SeO2 [Cmce], no spin / r2SCAN+rVV10 / formation enthalpy: -0.72 eV per atom; vs observed: SeO2 (P42/mbc): formation enthalpy = -236.1 kJ/mol (298 K)
ScSbF6 [P21] / r2SCAN+rVV10 / crystallographic density Dx: 3.87 g/cm3 / cohesive energy per atom: 4.92 eV per atom